DFT results

NaO (P-62m), -2.4% biaxial strain in the (11-20) plane, other dimensions held by GGA-PBE => softest optical mode frequency at q = 0 (negative if unstable) 158.1 cm⁻¹, one-third of the trace of the high-frequency dielectric tensor 2.477, n_avg (long-wavelength limit, mean over directions) 1.574
rock-salt hafnium carbide (Fm-3m), under biaxial strain of -2.4% in the (001) plane, other dimensions fixed by GGA-PBE => softest optical mode frequency at q = 0 (negative if unstable) 417.9 cm⁻¹
TiHf2Pb3O9 (Pm) by MACE-MPA-0+D3(BJ) (machine-learned potential) => softest optical mode frequency at q = 0 (negative if unstable) -71.52 cm⁻¹
WN2 (Fd-3m), +4.5% uniaxial strain along [001], other dimensions held by GGA-PBE => softest optical mode frequency at q = 0 (negative if unstable) 153.7 cm⁻¹